DFT results

With DD-PBE0 on HSE06 geometries, we obtain for F on O's site next to a vacancy of Al in α-Al2O3 in R-3c (charge -1, spin 1/2, about C1 symmetry, nucleus: Al with 6 O at 1.82 to 2.01 Å, 1.87 Å from the atom with the most spin) a ²⁷Al C_Q of -2.30 MHz and a spin-up minus spin-down electron count in the atom's Voronoi cell of -0.004 electrons.